{"compound": "ScPtPdNi", "space_group": "Pmmm, no. 47", "system": "gold dopant on a palladium site (Au_Pd), 1 in 8", "method": "r2SCAN", "unit-cell parameter a [Å]": 3.797, "cell parameter along the b axis [Å]": 3.945, "c-axis lattice parameter [Å]": 3.944, "average distance from the dopant site to its 12 nearest neighbors [Å]": 2.775, "volume change per atom [%]": 0.483}